r2SCAN meta-GGA gives C on O's site near the interface of amorphous SiO2 on amorphous InGaZnO4 (model 2) (1.7 Å into the amorphous SiO2 from interface 1) (remark: one site in one model; shallow levels aren't counted) a stable charge state at the a-InGaZnO₄ VBM of 2 e and a charge state of lowest formation energy at the conduction band minimum of amorphous InGaZnO₄ of 1 e.
r2SCAN meta-GGA gives defect complex of an oxygen vacancy and an added nitrogen atom near the a-Al₂O₃/a-InGaZnO₄ heterointerface (2.0 Å into the amorphous Al2O3 from interface 1) (remark: one site in one model; shallow levels aren't counted; includes a wider rearrangement of the stack) a stable charge state at the a-InGaZnO₄ VBM of 3 e and a charge state of lowest formation energy at the conduction band minimum of amorphous InGaZnO₄ of -1 e.